Calculated properties

Q: What does DFT (r2SCAN) give for PtI2 [C2/m] (temperature: 300, doping: 19)?
A: The conductivity mass of electrons (n = 10¹⁹ cm⁻³, T = 300 K) is 0.46 m_e, the Fermi surface complexity factor at an electron concentration of 10¹⁹ cm⁻³ and 300 K is 6.4, the maximum n-type power factor along the best axis at room temperature (τ = 10 fs) is 39.0 μW/(cm K²), the conductivity mass of holes (p = 10¹⁹ cm⁻³, T = 300 K) is 1.49 m_e, the Fermi surface complexity factor at a hole concentration of 10¹⁹ cm⁻³ and 300 K is 1.1 and the doping-optimized p-type power factor along the most favorable axis at room temperature for a 10 fs scattering time is 23.4 μW/(cm K²).

Task: estimate the r2SCAN+rVV10 result for hexagonal ZrRuSi [P-62m].
Answer: crystallographic density Dx 7.74 g cm⁻³, energy relative to competing phases 8 meV/atom, cohesion energy 6.83 eV per atom and DOS at the Fermi level 0.42 per eV per atom

Task: estimate the r2SCAN+rVV10 result for monoclinic ordered WOBr0.5Cl1.5 [Cm].
Answer: enthalpy of formation -1.44 eV per atom

Task: estimate the Boltzmann equation in r2SCAN result for RbScCl2F2 [P4/mmm].
Answer: average lattice thermal conductivity at room temperature from the Boltzmann transport equation with r2SCAN 2.72 W/mK